With SCAN, we obtain for ordered Na1.25Li0.75O [P-43m] (remark: doubtful: it includes the strain energy of another functional's geometry) an energy of mixing from Li2O and Na2O in the Fm-3m structure of 109.1 meV/atom.